Simulation summary

(100)-oriented Si0.5Ge0.5 in the 2×1 dimer reconstruction with one chemisorbed H at every dimer atom, Hf atom (in C9H24HfN3; bonded to 3 N, and to Si of the surface) of the adsorbed product of the step Si-H* + Hf(NEtMe)4 → Si-Hf(NEtMe)3* + HNEtMe, adsorbed at an areal density of 0.82/nm²
functional: HSE06 ΔSCF on r2SCAN+rVV10 geometries
remark: not checked against measurements; one random arrangement of the alloy; the product may have lower forms; less sure for a transition metal in a compound
Hf 4f7/2 core-level shift (CLS) referenced to Hf coordinated by 4 N in the free Hf(NEtMe)4 molecule: -0.17 eV

amorphous TiO2 with 4.1 OH per nm², reaction O-H* + Ru(tmm)(CO)3 → O-Ru(CO)3(tmm·H)* (Ru(tmm)(CO)3 = tricarbonyl(trimethylenemethane)ruthenium) at a full inhibitor layer of aniline (bound by aniline + OH* → C6H6N* + H2O; 2.7 per nm²), 1.46 nm² cell
functional: r2SCAN+rVV10
remark: an unconfirmed saddle; one patch of a glass that a learned potential made
transition-state Bader charge of the reacting H atom: 0.53 e
transition-state Bader charge of the reacting Ru atom: 1.03 e
transition-state Bader charge of the reacting C atom: -0.19 e

gaseous Nb(NtBu)F3⁻, doublet, anion of: (tert-butylimido)trifluoroniobium
functional: ωB97X-D3(BJ)
zero-point energy: 3.581 eV

sapphire (aluminum oxide), substitutional Au impurity at the Al site (Au_Al), charge +2, atom: O with 3 Al at 1.88 to 2.01 Å and 1 Au at 1.98 Å, 2.0 Å from the defect
functional: PBEsol ΔSCF on r2SCAN geometries
remark: such values missed their lab check; less sure, as charge may have moved towards the hole
O 1s core-level shift (CLS) referenced to the ideal bulk crystal: 1.26 eV

β-Si3N4(0001) slab terminated by 6.0 NH2 and 6.0 NH per square nanometer of surface, C atom (in CO; bonded to O, and to N and Si of the surface) of reacted CO (turned into CH2NO (with NH2 from the slab, on Si)), adsorbed at an areal density of 0.67/nm²
functional: HSE06 ΔSCF on r2SCAN+rVV10 geometries
remark: its lab check passed, but had no case like this; other products may be lower; less sure, as electrons probably drifted into a level that the hole pulls down
E_B(C 1s) (adsorbate-free surface E_vac = 0, calibrated to one experimental line): 291.09 eV

gaseous In(NH2), name: amidoindium
functional: CCSD(T)//ωB97X-D3(BJ)
remark: not checked against measurements
ionization energy without geometry relaxation: 8.66 eV
adiabatic ionisation energy: 7.93 eV

SiN:H (amorphous, H content 20 at.%, model Si44N62H26), reaction Si-H + H2S → Si-SH + H2 of one molecule with one Si-H bond, at one 1.48 Å bond picked as typical, with the attacked Si bonded to 1 H and 3 N, and the leaving H to 1 Si, in the product
functional: r2SCAN+rVV10
remark: the glass is a bond-switching model
interatomic distance from the attacked Si center to the S of the reacting molecule: 2.09 angstrom

wet-etch step in which H3PO4 in water breaks the Ge-O bond of the GeO2 cluster model Ge(OH)3-OGeH3, 3 additional explicit water molecules, 1 M etchant, associative mechanism
functional: ωB97M-V/C-PCM//B3LYP-D4
remark: this method missed its lab check
relative Gibbs energy of the pre-reactive complex (25 °C, separated reactants as zero): 19.7 kJ mol⁻¹
ΔG‡(TS1) vs. separated reactants (Ge–O formation, 25 °C): 24.6 kJ mol⁻¹
relative free energy ΔG of the adduct IM1 at 25 °C (separated reactants taken as zero): 12.5 kJ mol⁻¹
free energy of the hydrogen-transfer transition state TS2 with respect to the isolated reactants at 25 °C: 20.8 kJ mol⁻¹
Gibbs free energy of the second intermediate (adduct) relative to the separated reactants at 25 °C: 23.6 kJ mol⁻¹
Gibbs free energy of TS3 (Ge-O bond cleavage) relative to the separated reactants at 25 °C: 29.5 kJ mol⁻¹

clean Si(001)-(2×1) terraces separated by rebonded SB steps, reaction Si2H6(g) → Si2H5* + H* (dissociative adsorption) at the two atoms of the upper terrace's last dimer (bare Si and bare Si), periodic surface cell, 4.73 nm²
functional: transition-state theory on RPBE//r2SCAN+rVV10
remark: r2SCAN+rVV10 missed its lab check on barriers; the steps were kept buckled, though a level form with spins is lower in some methods
lg(r/s⁻¹) per free surface site, gas → TS, 1 Torr, 400 °C: -0.6
lg(r/s⁻¹) per free surface site, gas → TS, 1 Torr, 600 °C: 0.0
lg(r/s⁻¹) per free surface site, gas → TS, 1 Torr, 800 °C: 0.3
lg(r/s⁻¹) per free surface site, gas → TS, 1 Torr, 1000 °C: 0.6

gas-phase reaction Hf(NEtMe)(OMe)3 → Hf(NHMe)(OMe)3 + C2H4
functional: transition-state theory on CCSD(T)//PBE0-D3(BJ)
remark: not checked against measurements
log10 of the first-order rate coefficient at the high-pressure limit, in s⁻¹, at 200 °C: -18.1
log10 of the first-order rate coefficient at the high-pressure limit, in s⁻¹, at 300 °C: -12.7
log10 of the first-order rate coefficient at the high-pressure limit, in s⁻¹, at 400 °C: -8.8

zinc-blende GaAs (F-43m), Ga on As's site, charge -1, spin 1/2, about C3v symmetry, nucleus: As with 4 Ga at 2.44 to 2.48 Å, 3.95 Å from the atom with the most spin, mean of 3 alike
functional: PBEsol on HSE06 geometries
C_Q(⁷⁵As): -14.6 MHz
site spin magnetisation (Voronoi-cell integration): 0.036 electrons

thermal CoSi ALD with [Co(acac)3] as the precursor followed by SiHCl3 and then H2 as co-reactants on the mixed Co–Si termination of CoSi(100), doses: 10 Pa for 2 s then 100 Pa for 10 s then 100 Pa for 10 s, with 5 s purges, acac: acetylacetonate
functional: a mean-field microkinetic model on optB88-vdW//rev-vdW-DF2 (worse than guessing on published processes)
remark: this model missed its lab check; the model has no sink for the precursor's carbon, so any that stays limits growth; some by-products' volatility is assumed; no growth of CoSi; that may be false, as this functional puts deposition too far uphill
net number of Co atoms deposited per unit area per cycle at 200 °C: 0.00 atoms/nm²
net number of Si atoms deposited per unit area per cycle at 200 °C: 0.00 atoms/nm²

an isolated pair of neutral Na and Ge atoms, lowest electronic state found
functional: scalar-relativistic r2SCAN
HOMO energy at 1 Å: -3.84 eV
HOMO energy at 1.1 Å: -3.72 eV
HOMO energy at 1.2 Å: -3.61 eV
HOMO energy at 1.3 Å: -3.90 eV
HOMO energy at 1.4 Å: -3.89 eV
HOMO energy at 1.5 Å: -3.90 eV

cubic yttria, H in an interstitial position (H_i), charge 0, spin 1/2, about C3 symmetry, nucleus: O with 4 Y at 2.26 to 2.32 Å and 1 H at 2.44 Å, 2.44 Å from the atom with the most spin, mean of 3 alike
functional: r2SCAN on HSE06 geometries
remark: this charge is never the stable one; in a test radical the isotropic part was over 25% off the all-electron value
¹⁷O hyperfine coupling (A_xx + A_yy + A_zz)/3: -22.2 MHz
¹⁷O anisotropic HFCC A_aniso (A∥ = A_iso + 2A_aniso): -13.0 MHz

clean (110) facet of W, MoOCl4 adsorbed on a full inhibitor layer of 3-hexyne (bound by hexyne → C6H9* + ½ H2; 3.4 per nm²), less one molecule per cell,, simulation cell cross-section 1.48 nm²
functional: rev-vdW-DF2//r2SCAN+rVV10
remark: not checked against measurements
adsorption energy of the intact molecule, negative when bound: -2.80 eV

single gas-phase pair of neutral Cu and Pd atoms, lowest-lying state found, unrestricted orbitals
functional: scalar-relativistic r2SCAN
net unpaired electron count at an internuclear distance of 1.3 Å: 1
net unpaired electron count at an internuclear distance of 1.4 Å: 1
net unpaired electron count at an internuclear distance of 1.5 Å: 1
net unpaired electron count at an internuclear distance of 1.6 Å: 1
net unpaired electron count at an internuclear distance of 1.8 Å: 1
net unpaired electron count at an internuclear distance of 2 Å: 1

zero-bias junction of w-AlN(0001) with Ni-terminated NiSi2(001) on both sides, abrupt single-domain model, 8 cation planes across the film, NiSi2 (Fm-3m fluorite) lattice-matched to the film by strain
functional: PBEsol on r2SCAN+rVV10 geometries
remark: the same calculation in r2SCAN+rVV10 missed its lab check; an electrode reconstructed; includes any change in the interface's bonding
Δφ_Bn on switching P from pointing toward the electrode to pointing away from it: 0.68 eV

transition state for diffusion of H into the stepped Mo(321) surface, θ_H = 14.4 nm⁻² (8 atoms/cell), least-bound adatom between its lowest on-surface minimum and its lowest subsurface minimum at depth ≤ 2.15 Å, rest of the adlayer still adsorbed
functional: rev-vdW-DF2
maximal host-lattice displacement u_max produced jointly by all H atoms in the cell: 0.22 angstrom
elastic energy stored in the cell's host lattice by all its hydrogen atoms: 0.70 eV

dangling bond on an In atom bonded to two P and one O, close to the interface of In-terminated InP(001) with Al2O3, 0.4 Å into the InP from interface 2, the lower cation-terminated (001) face of InP against Al2O3, total charge 0, reaction: In-H → bare In + H in a nearby bond
functional: r2SCAN + harmonic transition-state theory
remark: one path at one site in one model; the bonds that change differ from those named; only H's modes are counted; no tunnelling; not checked against measurements
forward H/D kinetic isotope effect at 125 °C: 1.7
forward H/D kinetic isotope effect at 400 °C: 1.5

polar dissociation of an isolated MoH3 molecule by electron impact to isomerized MoH2⁺ and H⁻
functional: B2GP-PLYP-D3(BJ)//ωB97X-D3(BJ)
remark: not checked against measurements
minimum energy thermochemically required for the reaction at 0 K: 8.82 eV

parallel bilayer of BN midway between Ab Bc and Ab Ca stacking, with +4% biaxial strain applied, stacking notation starts at the bottom, capitals mark anions
functional: optB86b-vdW
remark: not checked against measurements; sensitive to the choice of valence shells
energy relative to Ab Bc stacking: 5.30 meV per unit cell
interlayer gap Δz between the interfacial atomic planes: 3.310 angstrom

wurtzite GaN with Lu on 16.7% of the cation sites, (0001) film at +1% biaxial strain, one quasi-random Ga40Lu8N48 cell, single domain
functional: DFT-PBEsol
remark: not checked against measurements
C11: 275 GPa
C12: 118 GPa
C13: 106 GPa
C33: 262 GPa
C44: 79 GPa

a 6-atom Pt cluster on bare TiN(111), ending in Ti, lowest form found, unreacted with the surface
functional: DFT-PBEsol
remark: the same calculation in r2SCAN+rVV10 missed its lab check; a larger cell may hold a lower, longer shape; the program warned about an electronic state; the slab's magnetism may be an artefact
per-atom atomization energy of the supported cluster, to free atoms and the bare surface: 7.54 eV

clean (0001) facet of Ru, reaction HfCp(NMe2)3 → C11H22HfN3* + H* (by C-H scission; HfCp(NMe2)3 = (cyclopentadienyl)tris(dimethylamido)hafnium) at a full inhibitor layer of methanesulfonic acid (bound by MeSO3H → CH3SO3* + ½ H2; 5.7 per nm²), surface cell area 1.57 nm², p = 10 Pa
functional: transition-state theory on r2SCAN+rVV10
remark: not checked against measurements; a higher saddle may lie on the way; a product has no bond to the surface, and might desorb; an inhibitor lifts off the surface, over an unknown barrier; includes a rearrangement of the surface; the inhibitors move aside, over an unknown barrier; with estimated vibrations
decadic logarithm of the reverse reaction rate constant, k in s⁻¹, at 250 °C: 3.4

Ta5B6 (Cmmm), r2SCAN structure, axes a < c < b
functional: r2SCAN + Boltzmann transport with a constant mean free path
remark: this method missed its lab check
apparent carrier concentration from the magnitude of the mean Hall coefficient at 295 K: 2.20 ×10²² cm⁻³
Hall mobility μ_H at 295 K per nanometer of mean free path: 2.20 cm2/V·s

one Cr atom on suspended single-layer 1H-MoS2 with one O substituting for S on the upper side, where the adatom comes to rest from above, 2D periodic sheet model with 81 atoms
functional: HSE06+rVV10 on r2SCAN+rVV10 geometries
E_HOMO − E_vac (atom side): -4.27 eV
energy of the lowest unoccupied state referenced to the atom-side vacuum level: -3.92 eV

low-cristobalite SiO2(101) with surface Si–CH3 species at an areal density of 4.9 nm⁻², surface Si atom (bonded to 3 O, and to O of the adsorbate; 2.3 Å below the adsorbate-free surface's top heavy atom) beside reacted O3 (turned into CH3O3 (with CH3 from the slab, on Si)), adsorbed at an areal density of 0.61/nm²
functional: r2SCAN+rVV10
remark: other products may be lower
d_min(Si–O): 1.60 angstrom
longest Si-O bond distance: 1.61 angstrom
silicon–oxygen bond distance to the adsorbate: 1.67 angstrom

CH2C(O)CHC(CH2)O(ads) → CH2C(O)CHC(CH)O(ads) + H(ads) on Rh(111) at an O precoverage of 6.0 nm⁻², cell cross-section 1.01 nm^2
functional: harmonic transition-state theory on RPBE//rev-vdW-DF2
log10 of the forward rate constant in s⁻¹ at 200 °C: 2.9
log10 of the forward rate constant in s⁻¹ at 300 °C: 4.8
log10 of the forward rate constant in s⁻¹ at 400 °C: 6.2
base-10 logarithm of the per-site reverse rate constant in s⁻¹ at 300 °C and unit coverages: 9.9

formation of GeHF2(SiH3) and SiH4 from HF and GeHF(SiH3)2 in aqueous solution, undissociated solutes at 1 mol L⁻¹ in pure water, no explicit solvent molecules
functional: LC-ωPBE-D3(BJ)/SMD//B3LYP-D4
remark: checked against only a few measurements; the continuum hydrates HF too weakly
Gibbs free energy of reaction at 25 °C: -48.9 kJ mol⁻¹

gaseous CH3NCCH2
functional: PBE0-D3(BJ)
shortest C-H bond length: 1.080 angstrom
r_max(C–H): 1.09 angstrom
C-C distance: 1.31 Å
shortest C-N bond length: 1.210 angstrom
r_max(C–N): 1.45 angstrom

Σ41 (540)[001] symmetric tilt grain boundary in fcc Al
functional: DFT-PBEsol
remark: not checked against measurements
ideal work of separation: 1.98 J m-2

CoSi2(111) (bare, Si-Co-Si termination), reaction SiMe3(NMe2) → C5H14NSi* + H* (by C-H scission; SiMe3(NMe2) = (dimethylamino)trimethylsilane), simulation cell cross-section 1.10 nm²
functional: optB88-vdW//r2SCAN+rVV10
remark: r2SCAN+rVV10 missed its lab check on barriers
activation barrier from the adsorbed state: 0.68 eV
saddle-point energy relative to the isolated reactants: -0.29 eV